Calculated properties

- Nb/1H-TaS₂ free-standing monolayer with one S2 double vacancy, both S atoms of a column removed (one Nb atom): r²SCAN+rVV10 on rev-vdW-DF2 geometries (remark: this method missed its lab check; noisy, as this method makes the sheet falsely magnetic; a lower state that displaces an atom of the sheet isn't counted) binding energy (at its deepest site, against the free atom, positive if bound) 6.29 eV, energy relative to an adatom on the pristine sheet (at its deepest site) -0.36 eV
- Cu [No. 225], interstitial-interstitial B–N complex, supercell of 108 sites, d(B–N) = 1.44 Å, 2 host neighbors in common, CN(B–Cu) = 6, CN(N–Cu) = 6: r2SCAN (remark: not checked against measurements; the lone B has another site of nearly the same energy) binding energy (positive if they attract) 0.297 eV
- one Zn atom on free-standing pristine graphene: rev-vdW-DF2 on r²SCAN+rVV10 geometries (remark: the same calculation in r2SCAN+rVV10 missed its lab check) binding energy (at its deepest site, against the free atom, positive if bound) 0.13 eV, energy relative to the free atom (at the transition state for passing through) 10.23 eV
- single Rh atom on suspended monolayer h-BN with a B monovacancy, 6% biaxial tension applied: r²SCAN+rVV10 (remark: this method missed its lab check) binding energy (at its deepest site, against the free atom, positive if bound) 8.49 eV, energy relative to the free atom (at the transition state for passing through) -7.38 eV, energy relative to bulk Rh (at its deepest site) -2.70 eV, energy relative to bulk Rh (at the transition state for passing through) -1.59 eV, energy relative to an adatom on the pristine sheet (at its deepest site) -7.00 eV, energy relative to an adatom on the pristine sheet (at the transition state for passing through) -5.89 eV
- one Sn atom on free-standing monolayer 1H-TaS2 with O in place of one S of the upper face: rev-vdW-DF2 (remark: the same calculation in r2SCAN+rVV10 missed its lab check) binding energy (at its deepest site, against the free atom, positive if bound) 3.91 eV, energy relative to the free atom (at the transition state for passing through) 1.62 eV, energy relative to bulk Sn (at its deepest site) -0.62 eV, energy relative to bulk Sn (at the transition state for passing through) 4.91 eV, energy relative to an adatom on the pristine sheet (at its deepest site) -0.03 eV, energy relative to an adatom on the pristine sheet (at the transition state for passing through) 5.50 eV
- one Ni atom on free-standing pristine monolayer 1H-WSe2, at 4% biaxial tension: RPBE on r²SCAN+rVV10 geometries (remark: the same calculation in r2SCAN+rVV10 missed its lab check) binding energy (at its deepest site, against the free atom, positive if bound) 2.49 eV, energy relative to the free atom (at the transition state for passing through) -1.58 eV
- one Y atom on substrate-free monolayer 1H-MoS₂ with a Mo-centred vacancy including three of its first-shell S atoms (cut from the top face): RPBE on r²SCAN+rVV10 geometries (remark: the same calculation in r2SCAN+rVV10 missed its lab check) binding energy (at its deepest site, against the free atom, positive if bound) 5.78 eV, energy relative to the free atom (at the transition state for passing through) -5.12 eV, energy relative to an adatom on the pristine sheet (at its deepest site) -3.99 eV, energy relative to an adatom on the pristine sheet (at the transition state for passing through) -3.33 eV
- Al [No. 225], interstitial-interstitial H–O complex, 108-atom host supercell: RPBE on rescaled r²SCAN geometries (remark: not checked against measurements; takes r2SCAN's k-mesh correction, which is too large for this functional) binding energy (of the most stable configuration found, positive if they attract) 0.108 eV
- one Al atom on substrate-free monolayer 1H-WSe₂ with a W-centred vacancy including three of its first-shell Se atoms (cut from the top face): HSE06+rVV10 on r²SCAN+rVV10 geometries (remark: the same calculation in r2SCAN+rVV10 missed its lab check) binding energy (at its deepest site, against the free atom, positive if bound) 4.46 eV, energy relative to the free atom (at the transition state for passing through) -2.73 eV, energy relative to an adatom on the pristine sheet (at its deepest site) -3.43 eV, energy relative to an adatom on the pristine sheet (at the transition state for passing through) -1.70 eV
- one Mo atom on a free-standing pristine TiS₂ monolayer with the octahedral 1T structure: rev-vdW-DF2 on r²SCAN+rVV10 geometries (remark: the same calculation in r2SCAN+rVV10 missed its lab check) binding energy (at its deepest site, against the free atom, positive if bound) 5.57 eV, energy relative to the free atom (at the transition state for passing through) -3.91 eV
- one Pb atom on free-standing monolayer h-BN with a single N vacancy: r²SCAN+rVV10 (remark: this method missed its lab check) binding energy (at its deepest site, against the free atom, positive if bound) 2.18 eV, energy relative to the free atom (at the transition state for passing through) 4.35 eV, energy relative to bulk Pb (at its deepest site) 0.92 eV, energy relative to bulk Pb (at the transition state for passing through) 7.45 eV, energy relative to an adatom on the pristine sheet (at its deepest site) -1.65 eV, energy relative to an adatom on the pristine sheet (at the transition state for passing through) 4.87 eV
- single In atom on freestanding 1H-WSe₂ monolayer with two adjacent Se column vacancies (four Se atoms missing): rev-vdW-DF2 on r²SCAN+rVV10 geometries (remark: the same calculation in r2SCAN+rVV10 missed its lab check) binding energy (at its deepest site, against the free atom, positive if bound) 2.36 eV, energy relative to an adatom on the pristine sheet (at its deepest site) -1.65 eV